Simulation summary

Task: estimate the v2-sregTM result for Ni6PtPd [Fm-3m].
Answer: theoretical Eg 0.0 eV

Task: estimate the r2SCAN-L result for BaLaFeTaO6 [I-4] (-2.4% uniaxial strain along [100]).
Answer: net spin moment 0.4 μ_B/atom